Computed values

C₃Mg₂ (#14), Cl substituting for C (ClC) (2-fold site), sublattice concentration 1/18
functional: optB88-vdW
net spin moment of the cell: 1 μB
largest spin moment on one atom: 0.247 μB